Relaxed structures from a DFT study of B on Si's site next to interstitial Cr in Si (Fd-3m)

They can include metastable forms and reference structures, such as a clean host or a free molecule. Learned potentials proposed many of the starting structures, and made any amorphous part.

A periodic cell (BCrSi215, charge +1, net moment 4 μB), relaxed in HSE06:
217
Lattice="16.3327 0 0 0 0 16.3327 0 -16.3327 0" pbc="T T T"
Si 0.676 -15.655 0.674
Si 6.122 -15.654 0.677
Si 11.581 -15.656 0.67
Si 3.41 -12.927 0.69
Si 8.849 -12.932 0.68
Si 14.295 -12.942 0.67
Si 0.684 -10.202 0.688
Si 6.126 -10.207 0.681
Si 11.571 -10.209 0.68
Si 3.402 -7.483 0.684
Si 8.846 -7.487 0.681
Si 14.293 -7.483 0.677
Si 0.682 -4.763 0.681
Si 6.122 -4.763 0.684
Si 11.566 -4.771 0.69
Si 3.402 -2.042 0.681
Si 8.841 -2.045 0.688
Si 14.294 -2.037 0.674
Si 4.767 -14.294 2.046
Si 10.217 -14.292 2.035
Si 15.652 -14.296 2.04
Si 2.041 -11.568 2.047
Si 7.487 -11.569 2.04
Si 12.931 -11.578 2.035
Si 4.764 -8.846 2.042
Si 10.208 -8.848 2.04
Si 2.041 -6.122 2.046
Si 7.485 -6.125 2.042
Si 12.933 -6.128 2.046
Si 4.761 -3.402 2.046
Si 10.207 -3.402 2.047
Si 15.656 -3.398 2.04
Si 2.037 -0.684 2.04
Si 12.935 -0.68 2.04
Si 15.653 -8.84 2.052
Si 7.479 -0.681 2.052
Si 3.398 -15.653 3.403
Si 8.86 -15.654 3.405
Si 14.294 -15.655 3.405
Si 0.68 -12.933 3.404
Si 6.127 -12.929 3.402
Si 11.573 -12.934 3.404
Si 3.403 -10.203 3.405
Si 8.846 -10.207 3.401
Si 14.294 -10.221 3.405
Si 0.678 -7.471 3.417
Si 6.123 -7.484 3.404
Si 11.568 -7.488 3.402
Si 3.398 -4.759 3.41
Si 8.842 -4.763 3.405
Si 14.292 -4.759 3.403
Si 0.678 -2.039 3.409
Si 6.11 -2.039 3.417
Si 11.572 -2.04 3.404
Si 2.04 -14.292 4.765
Si 7.488 -14.294 4.758
Si 12.935 -14.296 4.768
Si 4.765 -11.566 4.762
Si 10.209 -11.569 4.759
Si 15.653 -11.584 4.777
Si 2.041 -8.841 4.766
Si 7.485 -8.846 4.763
Si 12.933 -8.849 4.758
Si 4.762 -6.122 4.766
Si 10.205 -6.126 4.762
Si 15.654 -6.099 4.784
Si 2.036 -3.397 4.775
Si 7.48 -3.402 4.766
Si 12.931 -3.401 4.765
Si 4.739 -0.682 4.784
Si 10.223 -0.681 4.777
Si 15.651 -0.679 4.773
Si 0.685 -15.654 6.134
Si 6.125 -15.653 6.12
Si 11.595 -15.655 6.148
Si 14.294 -12.956 6.148
Si 3.406 -12.93 6.119
Si 8.842 -12.927 6.118
Si 0.682 -10.208 6.123
Si 6.123 -10.204 6.125
Si 11.566 -10.203 6.118
Si 3.398 -7.478 6.13
Si 8.843 -7.484 6.125
Si 14.292 -7.485 6.12
Si 6.117 -4.759 6.13
Si 11.569 -4.767 6.119
Si 8.847 -2.042 6.123
Si 14.293 -2.046 6.134
Si 0.673 -4.726 6.162
Si 3.365 -2.034 6.162
Si 4.767 -14.291 7.479
Si 10.197 -14.301 7.473
Si 15.665 -14.315 7.523
Si 2.05 -11.565 7.478
Si 7.483 -11.568 7.484
Si 12.94 -11.558 7.473
Si 4.761 -8.841 7.487
Si 10.207 -8.844 7.485
Si 15.656 -8.844 7.482
Si 2.037 -6.112 7.49
Si 7.48 -6.122 7.487
Si 12.93 -6.127 7.479
Si 4.751 -3.398 7.49
Si 10.204 -3.411 7.478
Si 15.656 -3.346 7.545
Si 1.986 -0.684 7.545
Si 7.483 -0.684 7.482
Si 12.954 -0.694 7.523
Si 3.404 -15.652 8.836
Si 8.842 -15.654 8.845
Si 0.697 -12.929 8.841
Si 6.122 -12.931 8.843
Si 11.535 -12.896 8.805
Si 3.404 -10.207 8.846
Si 8.84 -10.201 8.843
Si 14.293 -10.203 8.845
Si 0.679 -7.481 8.846
Si 6.11 -7.47 8.85
Si 11.57 -7.483 8.843
Si 8.846 -4.764 8.846
Si 14.291 -4.765 8.836
Si 11.568 -2.058 8.841
Si 6.12 -2.04 8.846
Si 14.421 -15.782 8.92
Si 3.364 -4.725 8.854
Si 0.522 -1.883 9.004
Si 12.913 -14.274 10.119
Si 2.029 -14.313 10.197
Si 7.481 -14.294 10.204
Si 4.755 -11.579 10.206
Si 10.198 -11.559 10.217
Si 15.668 -11.567 10.193
Si 2.042 -8.844 10.204
Si 7.477 -8.838 10.207
Si 12.933 -8.842 10.204
Si 4.74 -6.1 10.206
Si 10.218 -6.116 10.206
Si 15.652 -6.12 10.206
Si 7.483 -3.403 10.204
Si 12.952 -3.39 10.197
Si 1.984 -3.345 10.207
Si 4.759 -0.68 10.206
Si 10.206 -0.696 10.193
B 15.662 -0.691 10.234
Si 0.647 -15.79 11.427
Si 14.429 -2.007 11.427
Cr 14.378 -15.738 11.523
Si 6.122 -15.655 11.566
Si 11.561 -15.666 11.56
Si 3.393 -12.95 11.568
Si 8.843 -12.935 11.564
Si 14.305 -12.922 11.56
Si 0.681 -10.203 11.568
Si 6.121 -10.214 11.566
Si 11.574 -10.204 11.564
Si 3.402 -7.484 11.568
Si 8.853 -7.482 11.566
Si 14.294 -7.483 11.566
Si 0.688 -4.764 11.566
Si 6.123 -4.763 11.568
Si 11.589 -4.754 11.568
Si 3.403 -2.049 11.566
Si 8.842 -2.042 11.568
Si 4.766 -14.293 12.929
Si 10.211 -14.289 12.927
Si 15.772 -14.257 12.928
Si 2.06 -11.555 12.917
Si 7.486 -11.571 12.93
Si 12.928 -11.572 12.927
Si 4.767 -8.845 12.927
Si 10.21 -8.847 12.93
Si 15.654 -8.843 12.928
Si 2.044 -6.126 12.93
Si 7.484 -6.128 12.927
Si 12.932 -6.127 12.929
Si 4.765 -3.405 12.93
Si 10.194 -3.421 12.917
Si 15.662 -3.388 12.905
Si 12.897 -0.8 12.928
Si 2.027 -0.69 12.905
Si 7.482 -0.682 12.928
Si 3.391 -15.654 14.271
Si 8.846 -15.655 14.284
Si 14.303 -15.664 14.257
Si 0.735 -12.894 14.329
Si 6.125 -12.931 14.291
Si 11.562 -12.923 14.283
Si 3.41 -10.2 14.295
Si 8.846 -10.207 14.288
Si 14.294 -10.207 14.284
Si 0.682 -7.483 14.291
Si 6.125 -7.486 14.291
Si 11.57 -7.485 14.291
Si 3.407 -4.768 14.29
Si 8.839 -4.771 14.295
Si 14.293 -4.752 14.271
Si 0.696 -2.057 14.279
Si 11.533 -2.096 14.329
Si 6.122 -2.042 14.291
Si 12.929 -14.29 15.62
Si 15.653 -6.115 15.644
Si 4.755 -0.681 15.644
Si 15.667 -0.695 15.629
Si 2.061 -14.302 15.665
Si 7.487 -14.292 15.651
Si 4.767 -11.568 15.654
Si 10.205 -11.566 15.653
Si 15.646 -11.56 15.658
Si 2.042 -8.843 15.654
Si 7.486 -8.847 15.651
Si 12.931 -8.848 15.651
Si 4.765 -6.126 15.654
Si 10.207 -6.127 15.654
Si 2.049 -3.41 15.654
Si 7.482 -3.403 15.654
Si 12.941 -3.422 15.665
Si 10.199 -0.674 15.658
